First-principles data

When a Hf atom occupying a Sc lattice site (next to 2 As, 3 P and 1 Sb) in Sc₆P₃As₂Sb (P-1) (1/18 substitution) is calculated with PBEsol, the density of states within about 0.4 eV of the Fermi level is 0.192 states/eV per atom. We ran PBEsol on a neutral Cu vacancy defect in cubic spinel Rh₂CuO₄ (simulation box of 28 atoms) and found that its density of states within about 0.4 eV of the Fermi level is 0.860 states/eV per atom, its spin polarisation near the Fermi level is -7.39 %, its net spin moment of the cell is 1.292 μB and its largest spin moment on one atom is 0.138 μB. When a Mn atom occupying an Ag lattice site (3-fold site) in Ag₂SiS₃ (P2₁/c) (1/8 substitution) is calculated with r²SCAN, the calculated widest gap near the Fermi level is 1.129 eV and the calculated gap between filled and empty levels is 0.000 eV. When a sheet of HfZr2TiS8 (Pm) (2 layers) is calculated with rVV10, the electron effective mass is 0.62 m_e. We ran vdW-DF3-opt2 on TiMoSe3Te (P3m1) and found that its density of states within about 0.4 eV of the Fermi level is 0.398 states/eV per atom. We ran r2SCAN+rVV10 on a La atom occupying a Sr lattice site in ordered Sr₀.₅Ca₀.₅Bi₃ (P4/mmm) (1/4 substitution) (remark: doubtful) and found that its substitution energy is -0.48 eV. We ran HSE06 on neutral C in an interstitial position in InLa₃O₃ (C2/m) (28-atom supercell, referenced to the pure elements) (remark: doubtful: it includes the strain energy of another functional's geometry) and found that its formation energy is 1.89 eV. We ran HSE06 on a neutral Pt vacancy defect in PtLa₄ (I4/m) (in the platinum-rich limit, using a cell of 25 atoms) (remark: doubtful: it includes the strain energy of another functional's geometry) and found that its formation energy is 2.69 eV. When Cu₃SbTe₄ (I-42m) is calculated with HSE06, the density of states within about 0.2 eV of the Fermi level is 0.116 states/eV per atom. When a Co₂Fe₃Mn₂(110) slab (C2/m) (11.4 Å thick film) is calculated with PBEsol, the surface energy is 3.08 J/m2. When SnZn₅Y₆ (Immm) is calculated with PBEsol, the density of states within about 0.4 eV of the Fermi level is 0.770 states/eV per atom. When a neutral Hg vacancy defect (site 2 of 2) in ordered Hg₀.₃₇₅Zn₀.₆₂₅Te (Cm) (32-atom supercell, referenced to the pure elements) is calculated with LDA (remark: doubtful: it includes the strain energy of another functional's geometry), the formation energy is 1.78 eV. When Rh₂Ta (Cmmm) is calculated with LDA, the density of states within about 0.2 eV of the Fermi level is 0.502 states/eV per atom. We ran HSE06 on a Zn₂AgMg(100) slab (I-4m2) (6.1 Å thick film) and found that its calculated band gap is 0.00 eV. We ran r²SCAN on a Pd₂Mg(001) slab (Pnma) (8.1 Å thick film) and found that its density of states within about 0.2 eV of the Fermi level is 0.468 states/eV per atom. When a Ni₂Mo(001) slab (I4/mmm) (16.1 Å thick film) is calculated with r2SCAN+rVV10, the work function is 4.25 eV. We ran r²SCAN on a Fe atom occupying a Ti lattice site (site 2 of 2) in Ti₃Zr₄N₇ (P-1) (1/6 substitution) and found that its lattice constant a is 3.147 Å, its lattice constant b is 7.060 Å, its lattice constant c is 7.704 Å, its mean distance from the doped site to its 6 nearest neighbours is 2.243 Å and its change in volume per atom is 0.261 %. When a two-dimensional structure of SbSe₂ (C2/m) (1-layer-thick film) is calculated with revTPSS, the ionization potential is 5.11 eV. We ran PBEsol on Sc substituting for Y in LaY2In9 (P4/mmm) (1 in 4) and found that its substitution energy is 0.54 eV. When Sr5MgZn2 (Fmmm) is calculated with PBEsol, the density of states within about 0.4 eV of the Fermi level is 1.128 states/eV per atom. When the (100) surface of Ta2SnSe4 (Imm2) (8.5 Å film) is calculated with HISS (remark: doubtful: it includes the strain energy of another functional's geometry), the surface energy is 0.87 J/m2. We ran r2SCAN+SOC on an Al atom occupying a Sn lattice site in SnZr₅Ge₂ (Fmmm) (1/4 substitution) and found that its substitution energy is 0.85 eV. We ran optB88-vdW on a neutral Sr vacancy defect in MgSr₃P (Pm-3m) (40-atom supercell, referenced to the pure elements) and found that its formation energy is 1.91 eV. We ran HSE06 on the (001) surface of CoPd2 (I4/mmm) (11.1 Å film) and found that its density of states within about 0.2 eV of the Fermi level is 0.285 states/eV per atom, its spin polarisation near the Fermi level is -19.10 % and its largest spin moment on one atom is 2.453 μB.